Simulation summary

According to r²SCAN+rVV10, the band of the bend of OH bonded to Si (mixed with the Si-O stretch of OH bonded to Si; motion of the slab's own bonds; one mode per cell) at the reacting site before the step O-MoCl4* + H2S → O-MoCl3(SH)* + HCl (earlier: MoCl5 binds at O-H and loses Cl as HCl) on low-cristobalite SiO$_2$(101) (single-silanol coverage: 4.9 nm⁻²) (cell area 1.6 nm²) (remark: not checked against measurements) has an infrared intensity (per cell, field normal to the surface) of 4.8 km/mol. According to r²SCAN molecular dynamics, the recoil ejection of HfF from the surface of amorphous HfO$_2$ (6.7 OH per nm²) after substitution of F for OH at 6.7 per nm² (single trajectory, 16.91 eV kick to the whole HfF group along the outward normal (2 Hf-O and 3 Hf-F surface bonds, Hf 1.90 Å below the topmost atom), 1.19 nm² cell at 0 K, fragment taken as the kicked atoms with the ligands they carried, less any lost on the way) (remark: a learned potential made the glass) has a rise of the departing fragment (at 14.26 fs) of 0.57 Å, a rise of the departing fragment (at 26.52 fs) of 1.01 Å, a rise of the departing fragment (at 42.92 fs) of 1.51 Å, a rise of the departing fragment (at 66.58 fs) of 2.05 Å, a rise of the departing fragment (at 95.23 fs) of 2.51 Å and a rise of the departing fragment (at 133.89 fs) of 3.03 Å.